First-principles data

compound  symmetry  system  theory  remark  net spin on the atom (in its Voronoi cell) [electrons]  net p spin on the atom (in its PAW sphere) [electrons]  net f spin on the atom (in its PAW sphere) [electrons]
ordered Hf$_{0.5}$Zr$_{0.5}$O$_2$  Pc  Y substituting for Hf, polar orthorhombic phase, Hf and Zr in alternate (001) planes, charge +1, spin 1, about C1 symmetry, nucleus: Y with 7 O at 2.15 to 2.40 Å, part of the defect, 4.63 Å from the atom with the most spin  HSE06  a lower, rearranged state exists; the defect's images may have set the spin's place  0.003  0.006  0.002